Calculated properties

r2SCAN+rVV10 predicts that monoclinic UCdKTe₃ (space group P2₁/m) has a minimum Cd–Te interatomic distance of 2.79 Å, a minimum U–Te interatomic distance of 3.14 Å and a minimum K–Te interatomic distance of 3.49 Å. r²SCAN gives monoclinic V₂Ta₂SrO₁₁ (space group Cm) a minimum V–O interatomic distance of 1.63 Å, a minimum Ta–O interatomic distance of 1.90 Å and a minimum Sr–O interatomic distance of 2.58 Å. r²SCAN predicts that orthorhombic Cr₃Mo₅ (space group Cmmm) has a minimum Mo–Cr interatomic distance of 2.61 Å and a shortest Mo–Mo distance of 2.65 Å. r2SCAN+rVV10 gives triclinic C₁₆H₁₄N₂O₃S (space group P1̄) a minimum H–N interatomic distance of 1.01 Å, a minimum C–H interatomic distance of 1.08 Å, a minimum C–N interatomic distance of 1.33 Å, a shortest C–C distance of 1.36 Å, a minimum C–O interatomic distance of 1.40 Å and a minimum O–S interatomic distance of 1.43 Å. r2SCAN+rVV10 gives HgReF6 (space group P-1) a minimum Re–F interatomic distance of 1.86 Å and a minimum Hg–F interatomic distance of 2.72 Å. r2SCAN+U gives tetragonal NiMg₆CaO₈ (space group P4/mmm) a minimum Ni–O interatomic distance of 2.01 Å, a minimum Mg–O interatomic distance of 2.07 Å and a minimum Ca–O interatomic distance of 2.16 Å. r²SCAN predicts that rhombohedral In₃ZnCu₈ (space group R3m) has a shortest Cu–Cu distance of 2.45 Å, a minimum Cu–In interatomic distance of 2.81 Å and a minimum Cu–Zn interatomic distance of 2.82 Å. r²SCAN gives tetragonal Ir₃RhY₄ (space group P4/mmm) a minimum Y–Ir interatomic distance of 2.96 Å and a minimum Y–Rh interatomic distance of 2.96 Å. r2SCAN+rVV10 gives orthorhombic SnAuYSe₃ (space group Pnma) a minimum Au–Se interatomic distance of 2.45 Å, a minimum Sn–Se interatomic distance of 2.74 Å and a minimum Y–Se interatomic distance of 2.87 Å. r²SCAN gives cubic CuPtRuTa (space group F4̄3m) a minimum Ru–Cu interatomic distance of 2.66 Å and a minimum Ta–Pt interatomic distance of 2.66 Å. r²SCAN predicts that cubic Rh₇La₄Sb₆ (space group Im3̄m) has a minimum Rh–Sb interatomic distance of 2.75 Å and a minimum La–Rh interatomic distance of 3.18 Å. r²SCAN predicts that hexagonal Al₉PtCa (space group P6₃/mmc) has a minimum Pt–Al interatomic distance of 2.56 Å and a minimum Ca–Al interatomic distance of 3.35 Å. r2SCAN+rVV10 gives monoclinic C₁₅H₁₃ClN₂O₂ (space group Cc) a minimum C–Cl interatomic distance of 1.74 Å. r2SCAN+rVV10 gives monoclinic Ge₃AsTe₆ (space group P2₁/m) a minimum As–Te interatomic distance of 2.64 Å, a minimum Ge–Te interatomic distance of 2.68 Å and a shortest Te–Te distance of 2.86 Å. r²SCAN predicts that hexagonal SnAuSc₄N₂ (space group P6̄m2) has a minimum Sc–N interatomic distance of 2.20 Å, a minimum Sc–Au interatomic distance of 2.88 Å and a minimum Sc–Sn interatomic distance of 3.09 Å. r²SCAN gives Cr5MnSi2 (space group P-4m2) a shortest Cr–Cr distance of 2.25 Å, a minimum Cr–Mn interatomic distance of 2.27 Å and a minimum Mn–Si interatomic distance of 2.52 Å.